First-principles data

Within r²SCAN+rVV10, the reaction H* + H* → H2(g) (recombinative desorption) at neighbouring atoms of two dimers in one row (Ge-H and Si-H) on H-terminated Ge(001)-(2×1) (2.56 nm² cell) is found to have a H-H distance at the transition state (a bond that the reaction forms) of 0.82 Å, a Ge-H distance at the transition state (a bond that the reaction breaks) of 2.23 Å, a Si-H distance at the transition state (a bond that the reaction breaks) of 2.14 Å and a lower bound on the transition state's imaginary frequency of 59 cm-1.